First-principles data

Task: estimate the r2SCAN+rVV10 result for the reaction [C4H9S]* + Ru(tmm)(CO)3 → [C4H9S]Ru(tmm)(CO)2* + CO (Ru(tmm)(CO)3 = tricarbonyl(trimethylenemethane)ruthenium) at a full inhibitor layer of butanethiol (bound by BuSH + F* → C4H9S* + HF; 4.2 per nm²), less one molecule per cell, on amorphous HfO2 with 6.7 F per nm² (1.19 nm² cell) (remark: an unconfirmed saddle; one patch of a glass that a learned potential made; the slab has a lower form).
Answer: transition-state Ru–S distance (reacting atoms) 3.15 Å and transition-state Ru–C distance (reacting atoms) 2.78 Å